(001)-oriented polar orthorhombic Hf₀.₅Zr₀.₅O₂ (space group Pca2_1) between short-circuited (110)-oriented tungsten electrodes, 8 cation planes thick, ordered alloy, bcc W strained to fit the film, abrupt single-domain model, polarization counted from cubic fluorite, polarized from bottom to top, with one added H atom between cation planes 1 and 2 from the bottom, one per 79 Å², neutral cell / r²SCAN+rVV10 (remark: not checked against measurements) / relaxed separation between the added H and the closest Zr: 2.44 Å / relaxed separation between the added H and the closest O: 0.98 Å / relaxed separation between the added H and the closest Hf: 2.46 Å